Simulation summary

Calculations on neutral Ag on the Au site (next to 8 Au and 4 Cu) in monoclinic Au₅Ag₂Cu in No. 12 (calculated in a cell of 32 atoms) with r²SCAN yield a density of states within about 0.4 eV of the Fermi level of 0.273 states/eV per atom.
Calculations on Ti substituting for Zr in ZrPdTe4 in P-3m1 (1 in 4) with r2SCAN+rVV10 yield a lattice constant a of 3.992 Å, a lattice constant c of 12.06 Å, a mean distance from the doped site to its 6 nearest neighbours of 2.823 Å and a change in volume per atom of -1.282 %.